{"compound": "H/Si(110) surface, H-covered everywhere but the reaction site", "system": "reaction SiH2Cl2(g) → SiHCl2* + H* (dissociative adsorption) at two bonded surface atoms (bare Si and bare Si), A = 1.25 nm² per surface cell", "method": "rev-vdW-DF2//r2SCAN+rVV10", "remark": "r2SCAN+rVV10 missed its lab check on barriers", "transition-state energy relative to the adsorbed state [eV]": 0.35, "apparent activation energy (TS relative to the separated reactants) [eV]": -0.04, "reverse barrier [eV]": 2.20, "overall kinetic barrier (largest cumulative energy climb between any state and a later one) [eV]": 0.35}